First-principles data

V_Bi⁰ in Bi3IrO7 [#2] (2i site at (0.24, 0.56, 0.36), Bi-rich conditions) was studied in r²SCAN, where its formation energy before relaxation equals 6.15 eV and its change in net magnetic moment equals 0.3 μ_B.
V_Ir in AgIr(SO4)2 [#12] was studied in r²SCAN with HSE06 band edges (remark: further charges may be stable), where its unpaired electron number in the q = -2 state equals 1 and its unpaired electron number in the q = -3 state equals 0.00.